DFT results

Crystal & Space group & Case & Method & Remark & Result \\
\hline
SiGe (F-43m) with Ga on 3.12% of the Ge sites (7.3×10²⁰ cm⁻³) & - & ordered alloy, periodic array of neutral dopants, at the undoped r2SCAN lattice, no spin-orbit coupling & HSE06 on r²SCAN geometries & this method missed its lab check & rigid-band optical mass of the undoped host at the same hole density 0.323 m_e; unscreened free-carrier plasma energy from rigid emptying of the undoped host's valence bands to the same hole concentration 1.77 eV \\
InGaZnO$_4$ (IGZO) & #10 & F–Al complex (F$_{i}$–Al$_{Ga}$), Ga and Zn ordered in rows, charge +2, spin 3/2, about C1 symmetry, nucleus: Zn with 4 O at 1.94 to 2.00 Å, 4.23 Å from the atom with the most spin & r²SCAN on HSE06 geometries & - & ⁶⁷Zn quadrupolar coupling constant C$_Q$ -5.77 MHz; Voronoi spin population of the atom 0.013 electrons \\
substrate-free ultrathin film of anatase-type TiO$_2$ (parent space group I41/amd, (001) orientation, 6 cation layers) & - & 2×2 cell, with 1 × (O replaced by 2 F) on each face per 57 Å² cell & r²SCAN+rVV10 & not checked against measurements; the k-mesh can miss a band edge & average ionization potential of the two surfaces 7.71 eV; mean electron affinity of the two faces 5.39 eV; calculated VBM–CBM gap (counting any surface states) 2.32 eV \\
the gas-phase dissociative ionization e⁻ + FSO3H → SO2(OH)⁺ + F + 2 e⁻ & - & parent molecule: fluorosulfonic acid & ωB97M-V//ωB97X-D3(BJ) & not checked against measurements & thermochemical threshold E$_{th}$(0 K) 14.11 eV \\
bare TiN(100) slab & - & tricarbonyl(cycloheptatriene)molybdenum adsorbed on a full inhibitor layer of butanal (bound by butanal → C4H7O* + ½ H2; 5.6 per nm²), less one molecule per cell,, in-plane cell area 1.78 nm² & r²SCAN+rVV10 & - & closest approach of the molecule's C to any inhibitor H atom 2.58 angstrom; vertical position of the precursor's Mo atom relative to the topmost non-hydrogen atom of the unperturbed layer, positive above 1.5 angstrom; q$_{Bader}$ of the adsorbed molecule -0.01 e \\
Ni at the Σ5 (310)[001] symmetric tilt grain boundary in bcc Mo & - & one solute atom per 0.78 nm² & DFT-PBEsol & the same calculation in r2SCAN missed its lab check & segregation energy at the most stable site, relative to a substitutional site in bulk Mo (negative = favorable segregation) -0.72 eV \\
the reaction Mo(NH3)F3* → Mo(NH3)F2* + F* on Mo/N-terminated β-Mo2N(001) & - & - & optB88-vdW//rev-vdW-DF2 & the same calculation in rev-vdW-DF2 missed its lab check & forward barrier E$_a$,fwd, referenced to the adsorbed reactant 0.33 eV \\
interstitial vanadium inside the layer in free-standing monolayer 2H-MoTe2 & - & - & hybrid DFT (HSE06) & such sites, shapes and spins missed their lab check & total spin magnetization for charge state +1 0.0 μB; nearest-neighbour V–Mo distance in charge state +1 2.40 angstrom; Bader charge of the V atom in charge state +1 0.92 e; total spin magnetization for charge state 0 1 μB; nearest-neighbour V–Mo distance in charge state 0 2.42 angstrom; Bader charge of the V atom in charge state 0 0.92 e \\